DFT results

r2SCAN predicts that N on O's site in amorphous In-Ga-Zn oxide (In:Ga:Zn = 1:3:2) (charge +1, as N bonded to an O, with O bonded to Ga at 1.90 Å, Zn at 2.00 Å, Zn at 2.42 Å, and N bonded to Zn at 1.90 Å, Zn at 2.06 Å, In at 2.18 Å) (remark: a learned potential made the glass) has a O-N bond length of 1.523 Å, a highest harmonic wavenumber of the defect's atoms, with the host held of 780 cm-1, a Bader charge of that O of -0.91 e and a Bader charge of that N of -0.82 e.
r2SCAN ΔSCF gives the O atom (of those within 4 Å) whose 1s level changes most at an O vacancy (charge 0) in amorphous InGaZnO_x (In/Ga/Zn molar ratio 2/1/2) (remark: not checked against measurements; a learned potential made the glass; some sites may ionize in a larger cell) a core-level O 1s binding-energy shift (relative to its element's mean in the defect-free film, mean over 16 sites) of 0.00 eV, a core-level O 1s binding-energy shift (relative to its element's mean in the defect-free film, lowest of 16 sites) of -0.49 eV, a core-level O 1s binding-energy shift (relative to its element's mean in the defect-free film, highest of 16 sites) of 0.49 eV, a scatter (1σ) of the core-level O 1s binding-energy shift (over 16 sites) of 0.27 eV, a core-level O 1s binding-energy shift (relative to its element's mean in the defect-free film, mean over the 4 sites where it's bonded to 2 Ga and 1 Zn) of 0.13 eV and a core-level O 1s binding-energy shift (relative to its element's mean in the defect-free film, mean over the 4 sites where it's bonded to 2 In and 2 Zn) of 0.06 eV.
transition-state theory on rev-vdW-DF2//r2SCAN+rVV10 gives the etch step (*O)3Si(SH) + HF(g) + H2O(g) → (*O)3SiF + H2O(g) + H2S(g) (HF replacing SH, with H2O as the proton's relay) on α-cristobalite SiO2(101) with 4.9 single silanols per nm² (1.63 nm² cell) (remark: r2SCAN+rVV10 missed its lab check on barriers) a log10 of the rate constant of crossing the barrier in s⁻¹ (from the adsorbed state, 25 °C) of -6.5, a log10 of the rate constant of crossing the barrier in s⁻¹ (from the adsorbed state, 250 °C) of 1.0 and a log10 of the rate constant of crossing the barrier in s⁻¹ (from the adsorbed state, 600 °C) of 5.0.
RPBE//rev-vdW-DF2 predicts that WCl3* dissociation to WCl2* + Cl* at the (110) surface of tungsten (remark: the barrier may be far too high, as the path may not begin at the reactant's lowest pose; further bonds break past the saddle) has an activation barrier from the adsorbed reactant of 0.73 eV.
HSE06-D3(BJ)//r2SCAN+rVV10 predicts that the reaction Sn* + F* + HCl(g) → SnCl* + HF(g) at a top Sn atom (originally bonded to 5 O and 1 F) on fluorinated (110)-oriented rutile SnO2 with a surface fluorine concentration of 9.3 atoms nm⁻² (surface unit cell of 1.29 nm²) (remark: not checked against measurements; sensitive to the slab's thickness) has a reaction energy of the ligand's uptake of -0.38 eV.
r2SCAN+rVV10 predicts that P21/c monoclinic Hf0.5Zr0.5O2 with cation-site Ta (6.25%) and anion-site N (3.12%) (zero stress, one Hf15Zr15Ta2O62N2 special quasirandom structure (SQS)) has a mean Bader charge of Ta of 2.95 e, a mean Bader charge of Hf of 2.72 e, a mean Bader charge of Zr of 2.67 e, a mean Bader charge of O of -1.35 e and a mean Bader charge of N of -1.67 e.
r2SCAN predicts that interstitial lutetium (Lu_i) in LuSi (Cmcm, #63) (remark: not checked against measurements; its lowest form is Lu on Si's site plus Si interstitial) has a migration volume (along b) of 11.1 Å³, a Vineyard attempt frequency (along b) of 13 THz and a magnitude of the saddle's imaginary frequency (along b) of 0.6 THz.
RPA@PBEsol//r2SCAN+rVV10 predicts that adsorbed AlCl3 on hydroxylated anatase-TiO2(001), 4.7 terminal OH/nm² (coverage 0.78 × 10¹⁴ cm⁻², molecular state) (remark: not checked against measurements; the real surface's reconstruction is left out; counts from the monomer, though the vapour can be largely dimers) has an adsorption energy (negative if bound) of -2.06 eV.
ωB97M(2)//PBE0-D3(BJ) gives the gas-phase reaction In(acac) + H2O → In(OH) + Hacac (acac: acetylacetonato) (remark: not checked against measurements) a reaction enthalpy at 298 K of 73.0 kJ/mol.
r2SCAN with semicore states gives a Zn atom (bonded to 4 O at 1.90 to 2.08 Å) (the higher in coupling of 2 such) in amorphous In-Ga-Zn oxide (In:Ga:Zn = 2:1:3) (defect-free, quenched sample 1) (remark: such values missed their lab check; a learned potential made the glass) a quadrupole coupling C_Q of ⁶⁷Zn of 23.3 MHz.
PBE0-D3(BJ)//ωB97X-D3(BJ) gives the gas-phase dissociative electron attachment e⁻ + Ta(O)Me → TaO + CH3⁻ (remark: not checked against measurements) a thermochemical threshold energy at 0 K of 2.83 eV.
r2SCAN+rVV10//rev-vdW-DF2 predicts that Ta(CH3)2Cl2 adsorbed on N-terminated ε-TaN(10-11) (remark: the same calculation in rev-vdW-DF2 missed its lab check; some starts fell apart, so it may be short-lived) has a formation energy (against Ta(s), CH4(g), HCl(g) and H2(g)) of -3.82 eV.
HSE06 gives interstitial H near the interface of amorphous HfO2 on amorphous InGaZnO4 (0.5 Å into the amorphous HfO2 from interface 1, bonded to 1 O at charge +1, bonded to 1 In + 1 Zn at charge -1) (remark: one site in one model; one charge is only metastable; this method missed its lab check) a transition level above valence band of amorphous InGaZnO4 (+1/-1) of 3.86 eV, a transition level below conduction band of amorphous InGaZnO4 (+1/-1) of -1.24 eV, a transition level above valence band of amorphous HfO2 (+1/-1) of 3.58 eV and a transition level below conduction band of amorphous HfO2 (+1/-1) of 1.97 eV.
ωB97M-V//ωB97X-D3(BJ) predicts that the gas-phase dissociation ZrCl4(PH3) → ZrCl4 + PH3 (remark: not checked against measurements) has a bond dissociation energy at 0 K of 0.38 eV.
rev-vdW-DF2 on r2SCAN+rVV10 geometries predicts that one Cr atom on free-standing graphene with a 555-777 divacancy (remark: the same calculation in r2SCAN+rVV10 missed its lab check) has a binding energy (at its deepest site, against the free atom, positive if bound) of 1.65 eV, an energy relative to the free atom (at the transition state for passing through) of 1.17 eV, an energy relative to an adatom on the pristine sheet (at its deepest site) of -1.24 eV and an energy relative to an adatom on the pristine sheet (at the transition state for passing through) of 1.58 eV.
LDA predicts that B and Gd co-doped wurtzite AlN (12.5% and 12.5% of cation sites, respectively) (zero stress, one Al36B6Gd6N48 special quasirandom structure (SQS)) has a longitudinal sound speed along c at open circuit of 8.15 km/s.
RPBE//rev-vdW-DF2 gives SiH3* dissociation to SiH2* + H* at the (111) surface of nickel (remark: not checked against measurements) a reaction energy (each species adsorbed separately) of -0.25 eV.
r2SCAN predicts that wurtzite-type AlN with gallium substituted on 66.7% of the cation sites (zero stress, one Ga32Al16N48 special quasirandom structure (SQS)) (remark: the same calculation in r2SCAN+rVV10 missed its lab check) has an electromechanical coupling kt² of 2.3 %.
ωB97M-V//r2SCAN+rVV10 predicts that the reaction SiH4(g) + Cl* → SiH3* + HCl(g) (exchange with a surface group; the two bonds swap partners) at a surface Si atom on Cl-terminated Si(001)-(2×1) (surface cell area 2.36 nm²) (remark: not checked against measurements; other bonds change too) has an activation barrier (from the adsorbed state) of 2.02 eV, a transition-state energy (relative to the separated reactants) of 1.88 eV and a reverse barrier (from the adsorbed products) of 1.22 eV.
PBEsol ΔSCF on r2SCAN geometries gives substitutional phosphorus on the silicon site next to hydrogen at an interstitial site (P_Si–H_i) in β-Si3N4 (P6_3/m, #176) (charge 0, atom: N with 1 P at 1.73 Å and 2 Si at 1.75 Å, 1.7 Å from the defect) (remark: such values missed their lab check) a core-level N 1s binding-energy shift (relative to the same site in the perfect crystal) of 0.25 eV and a core-level N 1s binding-energy shift (relative to the mean over N's sites in the perfect crystal) of 0.34 eV.
r2SCAN predicts that an O atom (neighbours In at 2.09 Å (which has 5 O), In at 2.20 Å (5 O), In at 2.23 Å (6 O), In at 2.30 Å (6 O); 2.4 Å from the defect) at an O vacancy (charge +1; the missing O was bonded to 2 In and 2 Ga; nearest metals Ga at 1.9 Å, In at 2.1 Å, Ga at 2.5 Å, In at 2.6 Å and Ga at 3.4 Å) in a-InGaZnO4 at a low density of 5.53 g/cm³ (remark: a learned potential made the glass; this form is never the stable one in HSE06) has a net s spin on the atom (in its PAW sphere) of 0.007 electrons and a net p spin on the atom (in its PAW sphere) of 0.041 electrons.
r2SCAN+rVV10 predicts that an N atom (in C6H18HfN3; bonded to 2 C and Hf) of the adsorbed product of the step Hf(NMe2)4 → Hf(NMe2)3* + NMe2* on pristine (10-10)-oriented slab of wurtzite-phase ZnO (adsorption density 0.75 nm⁻²) (remark: the product may have lower forms) has a shortest bond length N-C of 1.44 Å, a longest bond length N-C of 1.45 Å, a bond length N-Hf of 2.04 Å and a height above the adsorbate-free surface's top heavy atom of 3.5 Å.
r2SCAN predicts that Co at the coincidence interface of Ru(0001) with bcc Ta(110) (substituting on the most compressed Ru site, one solute atom per 0.76 nm², matched at 6:5 surface cells, rotated by 19.5°, Ta strained by 0.2% and -1.8%) (remark: not checked against measurements; an idealized interface, with no sites tried inside the Ta) has a segregation energy from a substitutional site in bulk Ru (negative if bound) of -0.07 eV.
PBEsol predicts that Ga-doped rutile TiO2 with 1 Ga replacing Ti and 1 interstitial H per 16 formula units (most stable of the configurations tested, unstressed, P1 space group) (remark: not checked against measurements; the rutile cell can't hold a distortion that may lower it) has a lowest zone-center optical phonon (49-atom cell, no LO-TO splitting) of 44 cm-1 and a highest zone-center optical phonon (49-atom cell, no LO-TO splitting) of 3280 cm-1.